Simulation summary

β-phase Si₃N₄(0001) covered by 6.0 OH and 6.0 NH per nm², 3-hexyne adsorbed, 1.50 nm² supercell / r²SCAN+rVV10 (remark: the slab has a lower form) / shortest C–H distance between the molecule and the surface (C in the molecule, H in the surface): 2.10 Å / net charge of the adsorbed molecule by Bader charge analysis: 0.05 e